Task: estimate the DFT (PBEsol) result for the (110) Ni2Cu surface (space group C2/c, #15) (thickness t = 10.7 Å).
Answer: density of states within about 0.2 eV of the Fermi energy 1.562 states/eV per atom, spin polarization P close to the Fermi level -72.38 % and maximum local spin moment 0.625 μB

Q: What does hybrid DFT (HSE06) give for the (11-20) surface of Pt2NiAg (space group R-3m) (4.1 Å film)?
A: The density of states within about 0.2 eV of the Fermi energy is 0.303 states/eV per atom, the spin polarization P close to the Fermi level is -6.40 % and the maximum local spin moment is 1.423 μB.